LAK on r2SCAN geometries run on amorphous In-Ga-Zn-O (In:Ga:Zn = 5:1:6), O atom (neighbours Zn at 1.91 Å (which has 4 O), Zn at 2.06 Å (4 O), Zn at 2.07 Å (4 O), In at 2.14 Å (2 O); 3.1 Å from the defect) at an O vacancy holding one H (charge 0; as H on metal; the missing O was bonded to 2 In and 2 Zn; nearest metals In at 1.6 Å, In at 2.1 Å, Zn at 2.3 Å, Zn at 3.1 Å and Zn at 3.5 Å) (remark: not checked against measurements; a learned potential made the glass; it may ionize in a larger cell; this form is never the stable one in HSE06) finished: A_iso(¹⁷O) = -48.6 MHz, ¹⁷O hyperfine principal value (smallest in magnitude) = -38.2 MHz, ¹⁷O hyperfine tensor eigenvalue of second-largest magnitude = -38.4 MHz, largest-magnitude principal value of the ¹⁷O hyperfine tensor = -69.2 MHz
HSE06 on r2SCAN geometries run on amorphous InGaZnO4 generated with a cooling rate of 270 K/ps, O atom (neighbours In at 2.06 Å (which has 4 O), In at 2.09 Å (6 O), Zn at 2.14 Å (5 O); 3.47 Å from the defect) at an O vacancy with one H 3.0 Å away (charge 0; as H on metal; the missing O was bonded to 1 In, 1 Ga and 1 Zn; the metals nearest to the vacant site are Zn at 1.7 Å, In at 2.1 Å, Ga at 2.5 Å, Zn at 3.2 Å and Zn at 3.5 Å) (remark: not checked against measurements; a learned potential made the glass; this form is never the stable one in HSE06) finished: A_iso(¹⁷O) = -66.0 MHz, ¹⁷O hyperfine principal value (smallest in magnitude) = -43.0 MHz, ¹⁷O hyperfine tensor eigenvalue of second-largest magnitude = -44.0 MHz, largest-magnitude principal value of the ¹⁷O hyperfine tensor = -112 MHz